Computed values

BiFeO3 (BFO) in R3c (-0.5% isotropic strain within the (0001) plane) was studied in PBE (remark: not the ground state; doubtful), where its energy relative to the unstrained cell equals 0.491 meV/atom and its mean in-plane stress, positive in tension equals -1.358 GPa.
Within PET-MAD-S 1.6 (machine-learned potential), 4H-germanium (sheared by +1.8% between the [1-100] and [11-20] axes) is found to have an energy relative to the unstrained cell of 0.775 meV/atom and a shear stress of 0.633 GPa.
β-tellurium trioxide (sheared by +3.38% between the [0001] and [11-20] axes) was studied in MACE-MPA-0+D3(BJ) (machine-learned potential), where its energy relative to the unstrained cell equals 6.128 meV/atom and its shear stress equals 4.909 GPa.
Within PET-MAD-S 1.6 (machine-learned potential), AuCuGe2 in P-3m1 (+2% biaxial strain in the (10-10) plane, other dimensions held) is found to have an energy relative to the unstrained cell of 9.947 meV/atom and a mean in-plane stress, positive in tension of 4.308 GPa.
ZnTiWO6 in Cm (uniaxially strained by -1% along [100]) was studied in PET-OMat-S+D3(BJ) (machine-learned potential), where its energy relative to the unstrained cell equals 0.553 meV/atom and its uniaxial stress, positive in tension equals -1.478 GPa.
WMo6 in Fmmm (+2.25% biaxial (001) strain at constant perpendicular cell length) was studied in EAM (force field), where its energy relative to the unstrained cell equals 28.98 meV/atom and its mean in-plane stress, positive in tension equals 12.42 GPa.
LaYO3 (lanthanum yttrium oxide) in P3m1 (-3.6% biaxial (11-20) strain at constant perpendicular cell length) was studied in CHGNet 0.3.0+D3(BJ) (machine-learned potential), where its energy relative to the unstrained cell equals 35.62 meV/atom and its mean in-plane stress, positive in tension equals -11.12 GPa.
Within PBE, Cs4PbSnSe6 in Cm (+2% isotropic strain within the (001) plane) is found to have an energy relative to the unstrained cell of 1.729 meV/atom and a mean in-plane stress, positive in tension of 0.330 GPa.
Co2NiCu2 in P3m1 (uniaxially strained by -0.75% along [0001]) was studied in PET-OMat-S (machine-learned potential), where its energy relative to the unstrained cell equals 0.510 meV/atom and its uniaxial stress, positive in tension equals -1.945 GPa.
Within PBE+D3(BJ), In3AlSb3As in Pm (+3.6% uniaxial strain along [010], other dimensions held) is found to have an energy relative to the unstrained cell of 9.104 meV/atom and a uniaxial stress, positive in tension of 2.471 GPa.
Within MACE-MPA-0 (machine-learned potential), GeSi3O8 in C2 (+0.5% isotropic strain within the (001) plane) is found to have an energy relative to the unstrained cell of 0.137 meV/atom and a mean in-plane stress, positive in tension of 0.280 GPa.
Within MACE-MPA-0 (machine-learned potential), NaLaTi2O6 in Amm2 (+1.8% shear strain between [010] and [001]) is found to have an energy relative to the unstrained cell of 0.530 meV/atom and a shear stress of 1.007 GPa.
WMo2S6 in Cm (+1.5% uniaxial strain along [010], other dimensions held) was studied in MACE-MPA-0+D3(BJ) (machine-learned potential), where its energy relative to the unstrained cell equals 3.515 meV/atom and its uniaxial stress, positive in tension equals 4.169 GPa.
Within PBE, wurtzite aluminum nitride in P63mc (-3% isotropic strain within the (11-20) plane) is found to have an energy relative to the unstrained cell of 23.29 meV/atom and a mean in-plane stress, positive in tension of -11.47 GPa.
Within PBEsol, PbSiO3 in Pm-3m (+2.25% shear strain between [001] and [110]) is found to have an energy relative to the unstrained cell of 3.202 meV/atom and a shear stress of 4.605 GPa.
Within PET-MAD-S 1.6+D3(BJ) (machine-learned potential), W4Se7Te in P3m1 (-2.4% isotropic strain within the (0001) plane) is found to have an energy relative to the unstrained cell of 17.16 meV/atom and a mean in-plane stress, positive in tension of -5.537 GPa.